crystal & space group & method & remark & highest-frequency Γ mode without LO–TO splitting [cm⁻¹] \\
\hline
Zn2Hg2SSe2Te & Amm2 & MACE-MPA-0 (machine-learned potential) & without LO-TO splitting & 205 \\